DFT results

Crystal & Space group & Theory & Bulk modulus B_0 [GPa] \\
\hline
ZnInAlS4 & I-4 & PET-OMAD-S (machine-learned potential) & 42 \\
Ag2In2Se3S & Pm, No. 6 & PET-OMat-S (machine-learned potential) & 39 \\